Calculated properties

Task: estimate the r²SCAN result for a Zn atom (with a share of the trapped electrons; neighbours O at 2.05, 2.16, 2.17 and 2.24 Å; nearest metal Ga at 2.58 Å; 1.93 Å from the defect) at an O vacancy (charge 0; the missing O was bonded to 2 Ga and 1 Zn; nearest metals Ga at 1.3 Å, Zn at 1.9 Å, Ga at 2.5 Å, Ga at 3.1 Å and Zn at 3.4 Å) in amorphous form of InGaZnO4 (remark: such values missed their lab check; a learned potential made the glass).
Answer: C_Q (e²qQ/h) of ⁶⁷Zn -13.9 MHz and electric field gradient asymmetry parameter 0.79